{"compound": "GaAlN2", "space_group": "Pmc21", "system": "gap: HSE06, wavelength: 589, thickness: 500", "method": "r2SCAN with independent particles and HSE06's gap, at 589 nm", "refractive index at 589 nm (for photon energies below the direct gap)": 2.15, "refractive-index anisotropy Δn at 589 nm (when below the direct energy gap)": 0.034}